SrCu2O3 (space group Cmmm), -3% uniaxial strain along [001]
functional: DFT (r2SCAN)
longest distance from Cu to its first shell of neighbours: 1.970 Å
mean transverse strain: 0.276 %

Ta12RhAuSb2 (space group Pmm2), -0.8% biaxial strain in the (001) plane
functional: hybrid DFT (HSE06)
density of states within about 0.4 eV of the Fermi level: 0.574 states/eV per atom
energy relative to the unstrained cell: 3.360 meV/atom
mean in-plane stress, positive in tension: -3.890 GPa

h-TiAl2, +2.25% shear strain between [001] and [010]
functional: MEAM (force field)
energy relative to the unstrained cell: 1.827 meV/atom
shear stress: 1.579 GPa

Au6Sn2Bi3Sb (space group Amm2)
functional: vdW-DF2
density of states within about 0.4 eV of the Fermi level: 0.432 states/eV per atom

BaMn2F6 (space group P-31m), on the lattice of PbMn2F6
functional: DFT-PBEsol
remark: doubtful: two programs disagree under PBEsol
calculated band gap: 1.9 eV

Hf2RuPdP2 (space group Ama2)
functional: WC
remark: doubtful: it includes the strain energy of another functional's geometry
energy of formation: -0.8 eV per atom

CuTiNS (space group R-3m)
functional: DFT (r2SCAN)
volume: 13 Å³ per atom

Nb6MgPd3 (space group Amm2)
functional: hybrid DFT (HSE06)
calculated band gap: 0.0 eV